LDA predicts that W2VHfN2 in Amm2, orthorhombic (remark: doubtful: it includes the strain energy of another functional's geometry) has a formation energy from the elements of -0.96 eV per atom.